DFT results

- monoclinic ZnBe3Se4 (Pm, #6): HSE06 with spin-orbit coupling where it matters, averaged at 300 K, over all directions ⟨mh*⟩ (HSE06) 0.55 m_0
- orthorhombic CuBeAl2GeAs3S2 (C222, #21), carriers: holes: HSE06 with spin-orbit coupling where it matters, averaged at 300 K, over all directions ⟨mh*⟩ (HSE06) 0.67 m_0
- Mg6SbAsN2 (P4/mmm): HSE06 with spin-orbit coupling where it matters, averaged at 300 K, over all directions ⟨mh*⟩ (HSE06) 0.40 m_0
- trigonal In3W4Se11 (P321, #150), carriers: holes: HSE06 with spin-orbit coupling where it matters, averaged at 300 K, over all directions ⟨mh*⟩ (HSE06) 0.62 m_0
- tetragonal cadmium silicon diphosphide (I-42d, #122): HSE06 with spin-orbit coupling where it matters, averaged at 300 K, over all directions ⟨mh*⟩ (HSE06) 0.45 m_0; vs experiment: hole mass 0.7 m_e (chalcopyrite)
- orthorhombic SmAgS2 (Pnma, #62): HSE06 with spin-orbit coupling where it matters, averaged at 300 K, over all directions (remark: without spin-orbit coupling) ⟨mh*⟩ (HSE06) 0.85 m_0
- orthorhombic magnesium germanium nitride (Pna21, #33), carriers: holes: HSE06 with spin-orbit coupling where it matters, averaged at 300 K, over all directions ⟨mh*⟩ (HSE06) 1.04 m_0
- orthorhombic MgCd2Te3 (Cmc21, #36), carriers: holes: HSE06 with spin-orbit coupling where it matters, averaged at 300 K, over all directions ⟨mh*⟩ (HSE06) 0.73 m_0